Formula  Space group  Functional  C11 [GPa]  C12 [GPa]  C13 [GPa]  C33 [GPa]  C44 [GPa]  C66 [GPa]
tetragonal CoZnGe  #129  DFT-r2SCAN  214  77.6  90.9  263  43.2  85.9